{"compound": "Co(404̄1)", "space_group": "P6₃/mmc, No. 194", "system": "unreconstructed, terrace ending in a close pair of planes, vicinal to (10-10), second lowest-energy edge termination in PBEsol, whose least coordinated atom is Co with 6 neighbours", "method": "LDA on rescaled PBEsol geometries", "remark": "not checked against measurements", "work function [eV]": 4.92, "experiment": "Co (phase not stated): work function = 5 eV (typical literature value)"}